Simulation summary

DFT-r2SCAN predicts that the (100) surface of GaBi₂ [I4/mmm, tetragonal] (9.3 Å thin film) has a γ_surf of 0.38 J/m^2.
DFT-PBEsol gives the (100) surface of HfPd₄In₃ [I4/mmm, tetragonal] (4.6 Å thin film) a γ_surf of 1.14 J/m^2.
MACE-MPA-0 (machine-learned potential) predicts that the (100) surface of Pt₅Cu [C2/m, monoclinic] (5.8 Å thin film) has a γ_surf of 1.77 J/m^2.
DFT-r2SCAN predicts that the (010) surface of InGaPSb [Cm, monoclinic] (6.3 Å thin film) has a γ_surf of 0.57 J/m^2.